Computed values

Zr2PbSrO6 [P4/mmm] was studied in r2SCAN, where its average volume per atom equals 14.4 Å³/atom.
Within MS2, a freestanding sheet of boron nitride is found to have an ionization potential (IP) of 5.89 eV.